Computed values

Compound; Space group; System; Functional; Remark; Surface energy [J/m2]
α-PbO2-type germanium dioxide(001) surface; -; 4.8 Å thick film; PBE; doubtful; 0.54
CN4Si2(100) surface; Aea2; 13.8 Å thick film; LDA; doubtful: it includes the strain energy of another functional's geometry; 1.49
potassium nickel sulfide (KNiS2); C2/c; (001) surface plane, 5.1 Å thick film; PBE; -; 0.36
ordered Hf0.5Zr0.5Si(010) surface; Pmc21; 10.6 Å thick film; MACE-MPA-0 (machine-learned potential); -; 2.23